HSE06 run on SrFe(PO4)F2(001) surface in P21/c, No. 14, outermost layer O, subsurface O (out of SrPO), F, SrP (out of SrPO) and O2F, from the bulk band edges finished: ionization energy = 8.43 eV
r2SCAN run on Sm2Zn6Ge3 in P-62m, (10-10) surface, ending in half a plane of Zn2Ge over Zn finished: outward displacement of the outermost Ge atoms relative to the slab centre = 0.32 angstrom
r²SCAN+rVV10 run on TiSe (titanium monoselenide) in P21/m, No. 11 finished: layer exfoliation energy = 30.8 meV/Å^2, exfoliation energy = 89 meV/atom, density of states D(EF) of the free-standing layer = 0.59 per eV per atom, monolayer work function = 3.91 eV, overall nucleus-to-nucleus thickness of the 2D sheet = 3.66 angstrom
r2SCAN run on Ba2Zr7O16 in R-3, (10-11) surface, ending in Zr over O finished: outward displacement of the outermost Zr atoms relative to the slab centre = -0.47 angstrom
r²SCAN+rVV10 with HSE06 band edges run on TlSbP2S6 in P21, No. 4, Br incorporated on the S sublattice, Wyck. 2a, frac. coords. 0.33 0.42 0.0, most defect-favoring growth limit finished: formation energy at the VBM for charge state +1 = -0.43 eV, formation energy at the VBM for charge state 0 = 1.35 eV, formation energy at the VBM for charge state -1 = 2.61 eV
r2SCAN run on Sr2ZnRuO6(001) surface in C2/m, No. 12, outermost layer half a plane of Zn, subsurface O finished: local magnetic moment of the topmost Ru atoms = 0.91 Bohr magnetons
r²SCAN with HSE06 band edges run on Sr2TiO(PO4)2 in Cc, No. 9, Sr-site vacancy, crystallographic site 4a located at -0.0, 0.04, -0.0 finished: 0–0 transition energy for electron capture starting from charge state -1 = 3.02 eV, relaxation energy for electron capture in charge state -1 = 1.31 eV, ⟨ħω⟩ (e⁻ capture, initial q = -1) = 80 meV, Huang–Rhys factor S (lower bound, electron capture, q = -1) = 16.4, classical ΔEb for nonradiative electron capture at charge -1 = 0.56 eV, peak photon energy emitted if electron capture by the -1 charge state is radiative = 1.71 eV
r²SCAN+rVV10 run on Ba4Fe3Se10(011) surface in P21/c, No. 14, outermost layer Se, subsurface Ba and Se finished: surface formation energy = 0.63 J/m²